Q: What does HSE06 ΔSCF on r²SCAN+rVV10 geometries give for a C atom (bonded to 3 H and N; one of 6 alike) of intact adsorbed In(NMe2)3 on bare amorphous InGaZnO4 substrate (adsorbate coverage of 0.86 per nm²) (remark: not checked against measurements; one small patch, and a learned potential made the glass)?
A: The core-level C 1s binding-energy shift (relative to C bonded to 3 H and N in gaseous In(NMe2)3) is 0.52 eV.